First-principles data

In2TiO3 (space group Pnma), (100) surface, 17.9 Å film / vdW-DF-cx / theoretical Eg (direct) 1.252 eV